{"formula": "ordered NbAs0.5P0.5", "sg": "Imm2, #44", "case": "neutral V(As), 36-atom cell, from the pure elements", "xc": "PET-OMat-S (machine-learned potential)", "defect formation energy [eV]": 3.63}
{"formula": "ordered Zr0.25Ti0.75O2", "sg": "Cm, #8", "case": "neutral O(i), 36-atom cell, from the pure elements", "xc": "GGA-PBE", "remark": "doubtful: it includes the strain energy of another functional's geometry", "defect formation energy [eV]": 1.20}
{"formula": "ordered Si0.5Sn0.5", "sg": "P1, #1", "case": "neutral Sn(i), 24-atom cell, Si-rich", "xc": "TPSS", "remark": "doubtful: it includes the strain energy of another functional's geometry", "defect formation energy [eV]": 1.38}
{"formula": "1T-HfS2", "case": "neutral V(S), 27-atom cell, Hf-rich", "xc": "SevenNet-l3i5+D3(BJ) (machine-learned potential)", "defect formation energy [eV]": 0.57}
{"formula": "ordered ZrAs1.5P0.5", "sg": "Pm, #6", "case": "neutral V(As) (site 4 of 6), 24-atom cell, from the pure elements", "xc": "GGA-PBEsol", "remark": "doubtful: it includes the strain energy of another functional's geometry", "defect formation energy [eV]": 2.66}
{"formula": "ordered Mg0.5Cd0.5SnO3", "sg": "R3, #146", "case": "neutral Cu(i), 40-atom cell, from the pure elements", "xc": "PET-OMAD-S (machine-learned potential)", "defect formation energy [eV]": 2.75}
{"formula": "B20 FeSi", "case": "neutral V(Fe), 32-atom cell, Si-rich", "xc": "MACE-MPA-0+D3(BJ) (machine-learned potential)", "defect formation energy [eV]": 0.38}
{"formula": "Hf3TiN4", "sg": "Pm-3m", "case": "neutral Ti-on-Hf antisite, 32-atom cell, from the pure elements", "xc": "r²SCAN", "remark": "doubtful", "defect formation energy [eV]": 0.07}
{"formula": "CoNiSi4", "sg": "R-3m", "case": "neutral Co-on-Ni antisite, 48-atom cell, from the pure elements", "xc": "GGA-PBEsol", "remark": "doubtful: it includes the strain energy of another functional's geometry", "defect formation energy [eV]": -0.42}
{"formula": "willemite-II Si3N4", "case": "neutral V(N), 28-atom cell, N-rich", "xc": "PBE+D3(BJ)", "remark": "doubtful: it includes the strain energy of another functional's geometry", "defect formation energy [eV]": 5.59}
{"formula": "TaWMoP3", "sg": "Amm2", "case": "neutral P vacancy (next to 2 Mo and 4 Ta), 30-atom cell, from the pure elements", "xc": "DFT-LDA", "remark": "doubtful: it includes the strain energy of another functional's geometry", "defect formation energy [eV]": 3.95}
{"formula": "fcc Ti", "case": "neutral V(Ti), 27-atom cell, from the pure elements", "lab value": "Ti (P63/mmc): vacancy formation energy 1.27 eV", "xc": "GFN1-xTB (tight binding)", "defect formation energy [eV]": 0.69}